DFT results

Crystal & System & Functional & Remark & Ideal tensile strength change vs. pristine GB [%] \\
\hline
interstitial H at the Σ5 (310)[001] symmetric tilt grain boundary in bcc Mo & hydrogen at an areal density of one atom per 0.31 nm² of interface, tensile loading normal to the interface at 0 K, no transverse strain allowed, 52-site bicrystal with a minimum width of 5.2 Å and interfaces 13 Å apart & GGA-PBEsol & not checked against measurements & -11.9 \\
Bi substituting for Al at the Σ7 (321)[-111] symmetric tilt grain boundary in fcc Al & bismuth at an areal density of one atom per 0.30 nm² of interface, tensile loading normal to the interface at 0 K, no transverse strain allowed, 52-site bicrystal with a minimum width of 4.9 Å and interfaces 14 Å apart & GGA-PBEsol & not checked against measurements; the boundary with Bi gave way in part first, so it may depend much on the loading steps & -14.9 \\
Zr substituting for Ni at the Σ9 (221)[1-10] symmetric tilt grain boundary in CsCl-type NiAl & zirconium at an areal density of one atom per 0.25 nm² of interface, tensile loading normal to the interface at 0 K, no transverse strain allowed, 56-site bicrystal with a minimum width of 4.0 Å and interfaces 14 Å apart & GGA-PBEsol & not checked against measurements; a lower structure of the boundary may exist; the boundary with Zr gave way in part first, so it may depend much on the loading steps & -15.9 \\
Th in place of Ir at a Σ5 symmetric tilt grain boundary in FCC Ir (boundary plane (210), tilt axis [001]) & thorium at an areal density of one atom per 0.17 nm² of interface, tensile loading normal to the interface at 0 K, no transverse strain allowed, 30-site bicrystal with a minimum width of 3.9 Å and interfaces 13 Å apart & r2SCAN meta-GGA & not checked against measurements; the clean boundary gave way in part first, so it may depend much on the loading steps & -23.9 \\
Pb in place of Cu at a Σ5 symmetric tilt grain boundary in FCC Cu (boundary plane (210), tilt axis [001]) & lead at an areal density of one atom per 0.14 nm² of interface, tensile loading normal to the interface at 0 K, no transverse strain allowed, 30-site bicrystal with a minimum width of 3.6 Å and interfaces 12 Å apart & RPBE & not checked against measurements & -53.8 \\